{"formula": "Ba2TiNbO6", "sg": "P4/mmm", "case": "-2% biaxial strain parallel to (001)", "xc": "optB88-vdW", "N(E) within ~0.2 eV of E_F [states/eV per atom]": 0.208, "strain energy per atom [meV per atom]": 13.46, "average in-plane stress (tensile positive) [GPa]": -7.876}
{"formula": "CdZnS2", "sg": "P-4m2", "case": "-1.5% [100] uniaxial strain", "xc": "HSE06@PBE", "computed minimum vertical band gap [eV]": 2.301}
{"formula": "Mn2CuAuIn8", "sg": "P422", "case": "-2% [110] uniaxial strain", "xc": "PET-OMat-S (machine-learned potential)", "atomic volume [Å³/atom]": 20.6}
{"formula": "Sn2Mo2S7Se", "sg": "P3m1", "xc": "PBE+D3(BJ)", "enthalpy of formation [eV atom⁻¹]": -0.48}
{"formula": "orthorhombic tridymite (SiO2)", "sg": "C222_1", "measured": "SiO2 (amorphous): electron mass 0.5 m_e (film, tunnelling effective mass, thermally grown thin oxide, Fowler-Nordheim tunnelling)", "xc": "DFT (PBE)", "m_e* [m0]": 0.55}
{"formula": "PtMoSe3Te", "sg": "P3m1", "xc": "vdW-DF-cx", "enthalpy of formation [eV atom⁻¹]": -0.28}
{"formula": "trigonal Ge2Bi2Te5", "xc": "rev-vdW-DF2", "computed minimum vertical band gap [eV]": 0.543}
{"formula": "LaPb2TaO6", "sg": "R-3", "case": "R-3 chemical order, 64% hetero-pairs", "xc": "DFT (PBE)", "atomic volume [Å³/atom]": 16.2}